Crystal  System  Functional  Remark  Ti 2p3/2 binding energy shift relative to the substrate peak [eV]
bare C54-TiSi2(001)  surface Ti atom (bonded to 7 Si, and to O of the adsorbate; level with the adsorbate-free surface's top heavy atom; one of 2 alike) beside reacted H2O2 (split into OH (on Ti) and OH (on Si and Ti)), coverage 0.64 per nm²  RPBE ΔSCF on r2SCAN+rVV10 geometries  its lab check passed, but had no case like this; the thin slab distorts; the surface is metastable, as it has a lower form; other products may be lower  0.66
bare TiN(100)  surface Ti atom (bonded to H and 5 N; 0.1 Å above the adsorbate-free surface's top heavy atom) beside reacted EtCOOH (split into C3H5O2 (on Ti) and H (on Ti)), coverage 0.86 per nm²  PBEsol ΔSCF on r2SCAN+rVV10 geometries  its lab check passed, but had no case like this; other products may be lower  0.14
bare TiO2 rutile (110) surface  surface Ti atom (bonded to 5 O, and to N of the adsorbate; 0.9 Å below the adsorbate-free surface's top heavy atom) beside the adsorbed product of the step SiMe3(NMe2) → SiMe3* + NMe2*, coverage 0.87 per nm²  PBEsol ΔSCF on r2SCAN+rVV10 geometries  its lab check passed, but had no case like this; the product may have lower forms; less sure for a transition metal in a compound  -0.48